DFT results

1. Ni6MgAlC2 (P4/mmm), at 5 GPa: GGA-PBE density of states within about 0.2 eV of the Fermi level 0.540 states/eV per atom